rev-vdW-DF2 run on reaction SiOC(CH3)(CHC(CH3)(O))* → acac* + Si* on Si-terminated MnP-type RhSi(011) (axes b < a < c), acac: acetylacetonate finished: transition-state O–Si bond length for the bond being broken = 2.29 angstrom, rigid-slab imaginary frequency at the first-order saddle point, given as a positive number = 69 cm⁻¹, q_Bader(ads) at the TS = -0.34 e, ΔE_ZPE‡ for the forward reaction = -0.02 eV